At the DFT-HSE06 level, La5PSb4 in I4/mmm shows a DOS near E<sub>F</sub> (about ±0.2 eV) of 0.056 states/eV per atom.
At the DFT-PBEsol level, NiIr2Si2 in P-3m1 shows a DOS near E<sub>F</sub> (about ±0.2 eV) of 0.548 states/eV per atom.
At the DFT-PBEsol level, MgTcF6 in R-3 (remark: doubtful: the average over energy may be far from the value at the Fermi level itself, and can even change the other way) shows a DOS near E<sub>F</sub> (about ±0.2 eV) of 1.915 states/eV per atom.
At the DFT (LDA) level, Mn<sub>6</sub>C in P-31m shows a DOS near E<sub>F</sub> (about ±0.2 eV) of 0.971 states/eV per atom.
At the AM05 level, Ca4Ni4AlCd in Pmmm (on the lattice of Ca4Pt4AlCd) (remark: doubtful) shows a DOS near E<sub>F</sub> (about ±0.2 eV) of 0.544 states/eV per atom.
According to r2SCAN+SOC, HfRhAgSn in F-43m has a DOS near E<sub>F</sub> (about ±0.2 eV) of 0.243 states/eV per atom.
At the DFT-r2SCAN level, Ca<sub>2</sub>Ir<sub>4</sub>ZnGa<sub>3</sub> in P-4m2 shows a DOS near E<sub>F</sub> (about ±0.2 eV) of 0.319 states/eV per atom.
According to DFT-r2SCAN, MoCu in Pmma has a DOS near E<sub>F</sub> (about ±0.2 eV) of 0.677 states/eV per atom and an average band velocity magnitude at E<sub>F</sub> of 4.313 10⁵ m/s.
According to DFT-r2SCAN, EuCo<sub>4</sub>P<sub>3</sub> in P4/mmm has a DOS near E<sub>F</sub> (about ±0.2 eV) of 0.470 states/eV per atom, a degree of spin polarisation around E<sub>F</sub> of 19.30 % and a maximum local spin moment of 6.424 μ_B.
At the SCAN level, CdO in Fm-3m (-1.5% uniaxial strain along [001]) shows a DOS near E<sub>F</sub> (about ±0.2 eV) of 0.068 states/eV per atom, an E<sub>strain</sub> of 1.787 meV/atom and a stress along the uniaxial loading direction (positive for tension) of -2.674 GPa.
According to mTASK, Ni<sub>4</sub>Ag<sub>5</sub> in I4/mmm (lattice parameters set to Ni<sub>4</sub>Cu<sub>5</sub> values) has a DOS near E<sub>F</sub> (about ±0.2 eV) of 0.778 states/eV per atom.
At the vdW-DF3-opt1 level, Ag<sub>2</sub>CuAl<sub>2</sub> in I4mm shows a DOS near E<sub>F</sub> (about ±0.2 eV) of 0.295 states/eV per atom.
According to DFT-r2SCAN, Ni<sub>2</sub>AgSn in F-43m has a DOS near E<sub>F</sub> (about ±0.2 eV) of 0.580 states/eV per atom and an average band velocity magnitude at E<sub>F</sub> of 6.120 10⁵ m/s.
At the DFT-r2SCAN level, Fe4AlSi3 in P4/mmm (-2.4% biaxial strain in the (100) plane) shows a DOS near E<sub>F</sub> (about ±0.2 eV) of 0.329 states/eV per atom, an E<sub>strain</sub> of 22.22 meV/atom and a ⟨σ<sub>∥</sub>⟩ (tension positive) of -14.94 GPa.
At the DFT-r2SCAN level, ReRh<sub>5</sub>Ni<sub>2</sub> in I4/mmm (at 8 GPa) shows a DOS near E<sub>F</sub> (about ±0.2 eV) of 1.002 states/eV per atom, a degree of spin polarisation around E<sub>F</sub> of -21.39 % and a maximum local spin moment of 0.648 μ_B.
At the DFT-r2SCAN level, ScPt<sub>2</sub>Ge in Cmcm shows a DOS near E<sub>F</sub> (about ±0.2 eV) of 0.265 states/eV per atom.
At the vdW-DF3-opt1 level, MnP-type molybdenum monoarsenide (+0.75% strain applied along the [010] axis) shows a DOS near E<sub>F</sub> (about ±0.2 eV) of 0.598 states/eV per atom.
At the optPBE-vdW level, Co<sub>2</sub>NiCu<sub>2</sub> in C2/m (+1% strain applied along the [010] axis) shows a DOS near E<sub>F</sub> (about ±0.2 eV) of 1.053 states/eV per atom, a degree of spin polarisation around E<sub>F</sub> of -68.49 % and a maximum local spin moment of 1.524 μ_B.
At the DFT-r2SCAN level, RuCo<sub>5</sub>Cu<sub>2</sub> in Immm (strained +1.5% in shear between [001] and [100]) shows a DOS near E<sub>F</sub> (about ±0.2 eV) of 0.756 states/eV per atom, a degree of spin polarisation around E<sub>F</sub> of -51.47 %, a maximum local spin moment of 1.969 μ_B, an E<sub>strain</sub> of 0.925 meV/atom and a shear stress σ<sub>s</sub> of 1.701 GPa.
According to DFT-PBEsol, WNb<sub>2</sub>Co in R-3m has a DOS near E<sub>F</sub> (about ±0.2 eV) of 1.142 states/eV per atom, an average band velocity magnitude at E<sub>F</sub> of 3.144 10⁵ m/s, a degree of spin polarisation around E<sub>F</sub> of -7.55 % and a maximum local spin moment of 0.630 μ_B.
According to DFT-r2SCAN, Nb<sub>5</sub>Ni in Cmmm (+2% strain applied along the [001] axis) has a DOS near E<sub>F</sub> (about ±0.2 eV) of 0.975 states/eV per atom, an E<sub>strain</sub> of 3.444 meV/atom and a stress along the uniaxial loading direction (positive for tension) of 3.324 GPa.
At the DFT-PBEsol level, GdTe2 in P4/nmm (+2% uniaxial strain along [001], other dimensions held) (remark: doubtful) shows a DOS near E<sub>F</sub> (about ±0.2 eV) of 1.017 states/eV per atom.
At the DFT-r2SCAN level, Pt<sub>3</sub>Te<sub>2</sub> in Cmcm shows a DOS near E<sub>F</sub> (about ±0.2 eV) of 0.523 states/eV per atom.
According to BLYP, Ca<sub>2</sub>Cd<sub>3</sub>Cu<sub>2</sub> in C2/m (-1.6% (001) biaxial strain) has a DOS near E<sub>F</sub> (about ±0.2 eV) of 0.441 states/eV per atom.